Simulation summary

rutile titania, +1% (001) biaxial strain by AM05 => lowest optical phonon at the zone centre (negative if imaginary) -90.46 cm⁻¹
CdHgSSe (space group R3m), at 4 GPa by GGA-PBE => lowest optical phonon at the zone centre (negative if imaginary) 18.56 cm⁻¹
2H-WSSe (space group P6₃mc), +2% (0001) biaxial strain by PBE+D3(BJ) => lowest optical phonon at the zone centre (negative if imaginary) 26.65 cm⁻¹, mean electronic relative permittivity 12.66, long-wavelength refractive index (mean over directions) 3.558
Hg₆S₃Te₂Se (space group P31m) by Stillinger-Weber (force field) => lowest optical phonon at the zone centre (negative if imaginary) 46.52 cm⁻¹
xenotime-type lanthanum orthophosphate by r²SCAN => lowest optical phonon at the zone centre (negative if imaginary) 105.7 cm⁻¹
BiIn₂SbS₄ (space group C2/m) by PET-OMat-S (machine-learned potential) => lowest optical phonon at the zone centre (negative if imaginary) -25.01 cm⁻¹
GaInAs₂ (space group P3m1) by GGA-PBE => lowest optical phonon at the zone centre (negative if imaginary) 45.69 cm⁻¹
HZO (space group P4̄m2), -2.25% equibiaxial strain in (001), other strain components zero by GGA-PBE => lowest optical phonon at the zone centre (negative if imaginary) 111.5 cm⁻¹, mean electronic relative permittivity 5.258
tiemannite (mercuric selenide), +4.5% equibiaxial strain in (001), other strain components zero by GGA-PBEsol => lowest optical phonon at the zone centre (negative if imaginary) 95.91 cm⁻¹
Sc₂Ge₂S₅ (space group P3̄m1) by LDA => lowest optical phonon at the zone centre (negative if imaginary) 35.41 cm⁻¹
Sn₂SrAs₂ (space group R3̄m), -0.8% (0001) biaxial strain by revPBE+D3(BJ) => lowest optical phonon at the zone centre (negative if imaginary) 71.38 cm⁻¹
Pb2HfTiO6 (space group P4mm), started as P4mm by GGA-PBE => lowest optical phonon at the zone centre (negative if imaginary) 42.68 cm⁻¹, mean electronic relative permittivity 6.268